DFT results

crystal  system  functional  remark  electronic energy of reaction [eV]  reaction free energy ΔG(T = 200 °C, p_i = 1 bar for each gas) [eV]  reaction free energy ΔG(T = 300 °C, p_i = 1 bar for each gas) [eV]  reaction free energy ΔG(T = 400 °C, p_i = 1 bar for each gas) [eV]
the reaction 4/3 RuOF4(g) + 4/3 SiH4(g) → Ru(s) + 1/3 RuO4(g) + 4/3 SiF4(g) + 8/3 H2(g)  -  r²SCAN+rVV10//rev-vdW-DF2  this method missed its lab check, putting depositions too far uphill  -11.48  -12.24  -12.39  -12.54
reaction 1/2 [IrCl3]2(g) + 1/2 B2H6(g) → Ir(s) + BCl3(g) + 3/2 H2(g)  -  RPBE//rev-vdW-DF2  this method missed its lab check, putting depositions too far uphill  -2.99  -4.00  -4.17  -4.34
the reaction Ta((CH3)3CN)(N(CH3)2)3(g) + Si2H6(g) → TaSi2(s) + CH3C(CH2)CH3(g) + 2 CH3NCH2(g) + 2 HCN(g) + 13/2 H2(g)  -  r²SCAN+rVV10//rev-vdW-DF2  this method missed its lab check, putting depositions too far uphill  7.05  -0.21  -1.47  -2.74
reaction 1/2 [RhCl(PF3)2]2(g) + 1/3 AlH3(N(CH3)3)(g) → Rh(s) + 1/3 AlCl3(g) + 1/3 N(CH3)3(g) + 2 PF3(g) + 1/2 H2(g)  -  optB88-vdW//rev-vdW-DF2  this method missed its lab check, putting depositions too far uphill  0.11  -1.76  -2.11  -2.46
reaction Nb(N(CH3)2)5(g) + Si2Cl6(g) + 1/2 H2(g) → NbSi2(s) + 5 HCN(g) + 5 CH4(g) + 6 HCl(g)  -  RPBE//rev-vdW-DF2  this method missed its lab check, putting depositions too far uphill  6.56  -4.18  -6.15  -8.10
deposition of solid Mo from gaseous MoO2Cl2 and CH3CH2OH by MoO2Cl2 + 3 CH3CH2OH → Mo + 3 CH3CHO + 2 HCl + 2 H2O, with all other species gaseous  -  RPBE//rev-vdW-DF2  this method missed its lab check, putting depositions too far uphill  3.06  0.55  0.12  -0.32
reaction Ni(Me-amd)2(g) + 2/3 Si3H8(g) → NiSi2(s) + HMe-amd(g) + CH3NCCH2(g) + CH2NH(g) + 8/3 H2(g)  HMe-amd: N,N'-dimethylacetamidine, Me-amd: N,N'-dimethylacetamidinate  r²SCAN+rVV10//rev-vdW-DF2  this method missed its lab check, putting depositions too far uphill  0.27  -2.42  -2.93  -3.43
reaction 3/2 [RhCl3]2(g) + 17/6 Si3H8(g) → Rh3Si4(s) + 9/2 SiCl2(g) + 34/3 H2(g)  -  RPBE//rev-vdW-DF2  this method missed its lab check, putting depositions too far uphill  -10.55  -17.19  -18.42  -19.66
the reaction Co(EtCp)2(g) + 2 SiH4(g) → CoSi2(s) + 2 cyclo[C(CHCH3)CHCHCHCH](g) + 5 H2(g)  -  rev-vdW-DF2  this method missed its lab check, putting depositions too far uphill  0.23  -2.56  -3.05  -3.56
the reaction Mo((CH3)3CN)2(N(CH3)2)2(g) + 2/3 Si3H8(g) → MoSi2(s) + (CH3)3CNH2(g) + CH3C(CH2)CH3(g) + 2 CH3NCH2(g) + 19/6 H2(g) + 1/2 N2(g)  -  rev-vdW-DF2  this method missed its lab check, putting depositions too far uphill  0.51  -3.68  -4.46  -5.23
the reaction 3 Al3Ti(s) + Ti(N(CH3)2)2Cl2(g) → 2 AlN(s) + 4 TiC(s) + 19/3 Al(s) + 1/3 [AlCl3]2(g) + 6 H2(g)  -  RPBE//rev-vdW-DF2  this method missed its lab check, putting depositions too far uphill  -3.08  -7.06  -7.60  -8.15
the reaction Ti(C6H6)2(g) + 2 SiH2I2(g) → TiSi2(s) + 2 C6H6(g) + 4 HI(g)  -  optB88-vdW//rev-vdW-DF2  this method missed its lab check, putting depositions too far uphill  1.08  -0.79  -1.15  -1.50